- inward diffusion of B at the ferromagnetic Ni(111) surface, B at 2.1 at./nm², from its strongest binding site on the surface to its strongest within 2.15 Å below it: rev-vdW-DF2 + harmonic transition-state theory (remark: not checked against measurements) log₁₀ k (T = 200 °C, k in s⁻¹) 3.2, log₁₀ k (T = 300 °C, k in s⁻¹) 4.9, log₁₀ k (T = 400 °C, k in s⁻¹) 6.1
- perovskite BaTiO3 with 4 La for Ba and 4 Al for Ti in 8 formula units, one quasi-random cell, stress-free: HSE06 on r2SCAN+rVV10 geometries (remark: not checked against measurements) energy of formation from the perovskites, 0.5 BaTiO3 + 0.5 LaAlO3 172.6 meV per formula unit
- hydroxylated monoclinic-phase HfO2(-111) at 2.3 terminal plus 2.3 bridging OH per nm², reaction OH* + tBuOH → OtBu* + H2O (surface group's replacement), in-plane supercell area of 1.31 nm²: r2SCAN+rVV10 equilibrium length of the product's newly created Hf-O bond 1.97 angstrom
- Se diffusion along the coincidence-site-lattice interface between Rh(111) and Al-terminated α-Al2O3(0001), near-coincidence 3:1 cell, rotated through 30°, Al2O3 layer under -2.2% and -2.2% in-plane strain: PBEsol (remark: the same calculation in r2SCAN missed its lab check; an idealized interface; the cell's two interfaces act on each other across the thin layer) energy barrier for migration along [-101] of the pair formed by Se on a Rh site and a Rh vacancy 1.53 eV, energy barrier for migration along [1-21] of the pair formed by Se on a Rh site and a Rh vacancy 1.53 eV
- monoclinic ZrO2 in P21/c, C on O's site next to Sc on Zr's site, charge 0, spin 1/2, on the O site with 3 Zr at a mean 2.09 Å, about C1 symmetry, nucleus: Zr with 6 O at 2.11 to 2.29 Å and 1 C at 2.22 Å, 2.22 Å from the atom with the most spin: HSE06 (remark: this charge is never the stable one; the isotropic part is numerically unsure by about 3 MHz; the isotropic part lacks core polarization) smallest-magnitude principal value of the ⁹¹Zr hyperfine tensor -15.5 MHz, ⁹¹Zr principal hyperfine coupling constant of intermediate magnitude -18.7 MHz, largest-magnitude principal value of the ⁹¹Zr hyperfine tensor -27.6 MHz
- asymmetric-dimer Si0.5Ge0.5(100)-p(2×2) dosed from the pristine state to 0.8 adsorbed O per nm², reaction O(g) → O(surface), surface area of 1.23 nm² per cell: HSE06//r2SCAN+rVV10 (remark: r2SCAN+rVV10 missed its lab check on metals; a rebuilt layer, which a real surface needn't reach; one random arrangement of the alloy) mean ΔE_rxn from zero up to this coverage -6.37 eV
- the gas-phase dissociative ionization e⁻ + V(NtBu)H3 → VH3⁺ (rearranged) + NtBu + 2 e⁻: B2GP-PLYP-D3(BJ)//ωB97X-D3(BJ) (remark: not checked against measurements) thermochemical reaction threshold ΔE(0 K) 11.92 eV
- the transition state of the gas-phase protolysis Si(CH3)4 + CH3CH2OH → Si(CH3)3(OCH2CH3) + CH4, singlet path: ωB97X-D3(BJ) H-C distance (forming bond) 1.54 angstrom, Mayer's bond order for the nascent hydrogen-carbon bond 0.32
- α-cristobalite SiO2(101) with a single-silanol density of 4.9 nm⁻², band of the Hf-Cl stretch of Cl bonded to Hf (the higher in wavenumber of 2 such; one mode per cell) at the reacting site after the step Ta-O-H* + HfCl4 → Ta-O-HfCl3* + HCl (earlier: TaCl5 binds at O-H and loses Cl as HCl, then H2O replaces the grafted group's Cl with OH, releasing HCl (four times)), in-plane cell area of 1.6 nm²: PBEsol (remark: such values missed their lab check in r2SCAN+rVV10; the product may have lower forms; less sure, as it couples to atoms that were held) harmonic frequency ω 383 cm^-1
- sinoite (N2OSi2), interstitial S diffusion, path: the lowest for long-range travel along one line, charge 0: r2SCAN (remark: a rival form or path lies close; not checked against measurements) lowest eigenvalue of the saddle-point elastic dipole tensor relative to the orientation-averaged ground state (positive for lattice expansion) 1.7 eV, second-largest eigenvalue of the migration dipole tensor P_sad − ⟨Pgs⟩, ground state averaged over its orientations, positive sign for dilation 4.1 eV, largest principal value of the saddle-point elastic dipole tensor relative to the orientationally averaged ground-state dipole tensor (positive for lattice expansion) 24.6 eV
- dissociation of TaI2* into TaI* and I* on the Al-terminated Al3Ta(110) surface precovered with 17.2 Al atoms/nm², in-plane cell area 1.4 nm²: harmonic transition-state theory on r2SCAN+rVV10//rev-vdW-DF2 (remark: the same calculation in rev-vdW-DF2 missed its lab check on clean surfaces' barriers; the surface itself rearranges; an adsorbed state may be short-lived; the products may have a lower form, or attract) log10 of the reverse rate constant in s⁻¹ at 300 °C, per site at unit coverages 13.1
- amorphous InGaZnO4 with a low mass density of 5.53 g cm⁻³, O atom (neighbours Ga at 1.86 Å (which has 4 O), Zn at 1.86 Å (4 O), Ga at 1.90 Å (4 O)), pristine, quenched model 6, 1 eV broadening, energies calibrated against the measured ZnO peak: LAK with a full core hole on r2SCAN geometries (remark: such values missed their lab check; a learned potential made the glass) E_onset (O K-edge, σ = 0.25 Mb) 532.24 eV, centre of gravity of the oxygen K-edge X-ray absorption spectrum over 528–548 eV 538.70 eV, O K-edge XANES peak energy (peak 1 of 3) 534.2 eV, O K-edge photoabsorption peak location (no. 2 of 3) 537.3 eV, energy of the 3rd of 3 peaks in the O K-edge XAS spectrum 543.6 eV
- decomposition of surface-bound MoO2I2 to surface-bound MoO2I and I on Mo(321) with 5.4 coadsorbed Si atoms per nm², in-plane cell area 1.11 nm²: RPBE//rev-vdW-DF2 apparent activation barrier, referenced to the gas-phase reactant -1.96 eV, difference in gas-referenced transition-state energy between the covered and clean surfaces (covered − clean) 2.70 eV
- planar-constrained hexagonal h-Al0.75Sc0.25N doped with Hf on 6.25% of cation sites and charge-balanced by 2.08% cation vacancies, lattice-matched in plane to wurtzite (0001), biaxially strained by +2%, one SQS supercell (Al32Sc12Hf3N48): PBEsol (remark: not checked against measurements) unit-cell edge length a 3.348 angstrom, cell length c 4.383 angstrom
- amorphous oxide of Ga and Zn in the atomic ratio 5:1, O atom (bonded to 3 Ga at 1.86 to 1.91 Å) (the higher in coupling of 2 such), non-defective cell, melt-quench realization 3: LAK on r2SCAN geometries (remark: such values missed their lab check; a learned potential made the glass) oxygen-17 quadrupolar coupling C_Q 5.95 MHz
- ZrO2 in the antipolar Pbca structure, dual-substituted on the cation sublattice with 3.12% Ge and 3.12% Ce, cell and ions relaxed to zero stress, single Zr30GeCeO64 SQS cell: r2SCAN (remark: not checked against measurements) smallest of the three pseudocubic lattice parameters 5.054 angstrom, intermediate pseudocubic lattice parameter 5.103 angstrom, pseudocubic long-axis length 5.264 angstrom